Computed values

Calculations on the reaction MoO2(acac)2* → MoO2(acac)* + acac* on Mo(321) (acac: acetylacetonate) with harmonic transition-state theory on r²SCAN+rVV10//rev-vdW-DF2 (remark: the same calculation in rev-vdW-DF2 missed its lab check on barriers; the barrier may be far too high, as the path may not begin at the reactant's lowest pose; the saddle is mainly another motion than the bond's breaking) yield a log10 of the forward rate constant in s⁻¹ at 200 °C of -3.4, a log10 of the forward rate constant in s⁻¹ at 300 °C of -0.6, a log10 of the forward rate constant in s⁻¹ at 400 °C of 1.3, a common logarithm of the rate constant of the back reaction in s⁻¹ per site, at 300 °C and unit coverages of -21.6 and a log10 of the reaction probability per incident gas molecule at 300 °C of 0.0.
With harmonic transition-state theory on optB88-vdW//rev-vdW-DF2, we obtain for the decomposition of the BCl adsorbate to B and Cl adatoms on ruthenium (0001) (remark: the same calculation in rev-vdW-DF2 missed its lab check on barriers) a log10 of the forward rate constant in s⁻¹ at 200 °C of 5.1, a log10 of the forward rate constant in s⁻¹ at 300 °C of 6.4, a log10 of the forward rate constant in s⁻¹ at 400 °C of 7.2 and a common logarithm of the rate constant of the back reaction in s⁻¹ per site, at 300 °C and unit coverages of 4.7.
With harmonic transition-state theory on r²SCAN+rVV10//rev-vdW-DF2, we obtain for the elementary step CF3* + * → CF2* + F* on Rh(211) (remark: the same calculation in rev-vdW-DF2 missed its lab check on barriers; the slab's lower magnetic state isn't used) a log10 of the forward rate constant in s⁻¹ at 200 °C of 10.3, a log10 of the forward rate constant in s⁻¹ at 300 °C of 10.8, a log10 of the forward rate constant in s⁻¹ at 400 °C of 11.1 and a common logarithm of the rate constant of the back reaction in s⁻¹ per site, at 300 °C and unit coverages of 2.9.
With harmonic transition-state theory on RPBE//rev-vdW-DF2, we obtain for the elementary step SiCl(CH3)2* + * → Si(CH3)2* + Cl* on W(110) a log10 of the forward rate constant in s⁻¹ at 200 °C of 11.8, a log10 of the forward rate constant in s⁻¹ at 300 °C of 12.0, a log10 of the forward rate constant in s⁻¹ at 400 °C of 12.1 and a common logarithm of the rate constant of the back reaction in s⁻¹ per site, at 300 °C and unit coverages of 6.2.
Calculations on the reaction IrF6* → IrF5* + F* on Ir(111) precovered with 5.8 F per nm² (1.03 nm² cell) with harmonic transition-state theory on rev-vdW-DF2 (remark: this method missed its lab check on clean surfaces' barriers; may be too fast, as any rise to the separated fragments isn't counted) yield a log10 of the forward rate constant in s⁻¹ at 200 °C of 9.8, a log10 of the forward rate constant in s⁻¹ at 300 °C of 10.3, a log10 of the forward rate constant in s⁻¹ at 400 °C of 10.7 and a log10(reaction probability per collision from the gas) at 300 °C, site blocking by the layer ignored of 0.0.
With harmonic transition-state theory on optB88-vdW//rev-vdW-DF2, we obtain for the elementary step CH3N* + * → CH3* + N* on Co(0001) (remark: the same calculation in rev-vdW-DF2 missed its lab check on barriers) a log10 of the forward rate constant in s⁻¹ at 200 °C of -2.7, a log10 of the forward rate constant in s⁻¹ at 300 °C of 0.1, a log10 of the forward rate constant in s⁻¹ at 400 °C of 2.0 and a common logarithm of the rate constant of the back reaction in s⁻¹ per site, at 300 °C and unit coverages of 1.1.
Calculations on CH2CN* dissociation to CHCN* + H* on the TiN(100) surface exposing both N and Ti with harmonic transition-state theory on optB88-vdW//rev-vdW-DF2 (remark: the same calculation in rev-vdW-DF2 missed its lab check on barriers) yield a log10 of the forward rate constant in s⁻¹ at 200 °C of -5.6, a log10 of the forward rate constant in s⁻¹ at 300 °C of -2.4, a log10 of the forward rate constant in s⁻¹ at 400 °C of -0.2 and a common logarithm of the rate constant of the back reaction in s⁻¹ per site, at 300 °C and unit coverages of 6.7.